First-principles data

Q: What does r2SCAN give for Fe1 Mn3 (space group Pmmm)?
A: The shear modulus is 55 GPa and the Young's modulus is 136 GPa.